According to r²SCAN+rVV10, SiCl₄/α-cristobalite SiO₂(101) with 4.9 NH₂ nm⁻² (coverage 0.61 × 10¹⁴ cm⁻², molecular state) (remark: the surface is metastable, as it has a lower form) has a net QTAIM charge of the adsorbate of -0.07 e and an adsorbate-induced shift of the vacuum level of 1.38 eV.
According to r²SCAN+rVV10, AlMe2Cl adsorbed on hydroxylated α-Al2O3(0001), with 15.3 bridging OH per nm² (coverage 0.73 per nm², intact) has a net QTAIM charge of the adsorbate of 0.05 e and an adsorbate-induced shift of the vacuum level of 1.12 eV.
According to rev-vdW-DF2, Al(dmap) adsorbed on Ni(111) (dmap: 1-dimethylamino-2-propoxide) has a net atoms-in-molecules (AIM) charge of the adsorbate of 1.10 e, an adsorbate-induced work function change, one adsorbate per 0.85 nm² of -1.78 eV and a highest-frequency harmonic mode of the adsorbate of 3028 cm⁻¹.
According to rev-vdW-DF2, SiCl2OC(CH3)(CHC(CH3)(O)) adsorbed on Ni/Si-terminated NiSi(111) (remark: the surface itself rearranges) has a net atoms-in-molecules (AIM) charge of the adsorbate of -2.58 e, an adsorbate-induced work function change, one adsorbate per 1.54 nm² of 0.11 eV and a highest-frequency harmonic mode of the adsorbate of 3077 cm⁻¹.
At the rev-vdW-DF2 level, CH2CH adsorbed on N/Ti-terminated TiN(100) shows a net atoms-in-molecules (AIM) charge of the adsorbate of -0.57 e, an adsorbate-induced work function change, one adsorbate per 1.07 nm² of 0.50 eV and a highest-frequency harmonic mode of the adsorbate of 3021 cm⁻¹.
At the rev-vdW-DF2 level, cyclo[C(CH(CH3)2)CH2CH2CH(CH3)CHCH] adsorbed on Ru(0001) shows a net atoms-in-molecules (AIM) charge of the adsorbate of -0.27 e, an adsorbate-induced work function change, one adsorbate per 1.59 nm² of -1.02 eV and a highest-frequency harmonic mode of the adsorbate of 3015 cm⁻¹.
According to r²SCAN+rVV10, ZnEt2 adsorbed on chlorinated rutile TiO2(110), with 2.6 terminal Cl and 2.6 bridging Cl per nm² (coverage 0.87 × 10¹⁴ cm⁻², molecular state) (remark: at best metastable, as a reacted form is lower in r2SCAN+rVV10) has a net QTAIM charge of the adsorbate of 0.14 e and an adsorbate-induced shift of the vacuum level of -0.37 eV.
According to rev-vdW-DF2, CH2N adsorbed on Al/Ir-terminated IrAl(110) has a net atoms-in-molecules (AIM) charge of the adsorbate of -0.89 e, an adsorbate-induced work function change, one adsorbate per 1.02 nm² of -0.40 eV and a highest-frequency harmonic mode of the adsorbate of 3072 cm⁻¹.
According to rev-vdW-DF2, C2 adsorbate on the silicon-terminated (112) face of tetragonal-phase MoSi₂ has a net atoms-in-molecules (AIM) charge of the adsorbate of -2.35 e, an adsorbate-induced work function change, one adsorbate per 1.24 nm² of 0.05 eV and a highest-frequency harmonic mode of the adsorbate of 1274 cm⁻¹.
At the rev-vdW-DF2 level, MoCl₄ on Mo(110) with 23.2 preadsorbed B atoms per nm² (surface cell area 1.12 nm²) (remark: an adsorbed state may be short-lived) shows a net atoms-in-molecules (AIM) charge of the adsorbate of -0.50 e, a work-function difference between the surface with and without the adsorbate of 0.43 eV and a highest-frequency harmonic mode of the adsorbate of 355 cm⁻¹.
According to r²SCAN+rVV10, hydroxylated wurtzite ZnO(101̄0) with 3.0 terminal OH, 3.0 bridging OH and 3.0 H₂O per nm², with AlCl₃ adsorbed (coverage 0.75 × 10¹⁴ cm⁻², molecular state) (remark: a bond of the surface opens) has a net QTAIM charge of the adsorbate of 0.12 e and an adsorbate-induced shift of the vacuum level of 0.95 eV.
At the rev-vdW-DF2 level, AlH(CH₃) adsorbed on the Al/Co termination of CoAl(110) shows a net atoms-in-molecules (AIM) charge of the adsorbate of 0.69 e, an adsorbate-induced work function change, one adsorbate per 0.91 nm² of -0.32 eV and a highest-frequency harmonic mode of the adsorbate of 3024 cm⁻¹.
According to rev-vdW-DF2, H2 adsorbed on Si-terminated CoSi2(111) precovered with 13.5 Si per nm² (1.12 nm² cell) has a net atoms-in-molecules (AIM) charge of the adsorbate of -0.01 e, a work-function difference between the surface with and without the adsorbate of -0.01 eV and a highest-frequency harmonic mode of the adsorbate of 4259 cm⁻¹.
At the rev-vdW-DF2 level, Ir(MeCp)(chd) adsorbed on Ir(111) precovered with 7.4 O per nm² (1.61 nm² cell, chd: 1,3-cyclohexadiene) (remark: an adsorbed state may be short-lived) shows a net atoms-in-molecules (AIM) charge of the adsorbate of 0.50 e, a work-function difference between the surface with and without the adsorbate of -1.72 eV and a highest-frequency harmonic mode of the adsorbate of 3145 cm⁻¹.
At the r²SCAN+rVV10 level, HNMe2 adsorbed on bare Rh(111) (coverage 1.01 × 10¹⁴ cm⁻², molecular state) shows a net QTAIM charge of the adsorbate of 0.17 e and a ΔΦ_ads of -1.15 eV.
At the rev-vdW-DF2 level, Mo((CH3)3CN)(N(CH3)2)2 adsorbed on Si-terminated Mo3Si(110) shows a net atoms-in-molecules (AIM) charge of the adsorbate of -0.64 e, an adsorbate-induced work function change, one adsorbate per 2.03 nm² of -0.87 eV and a highest-frequency harmonic mode of the adsorbate of 3037 cm⁻¹.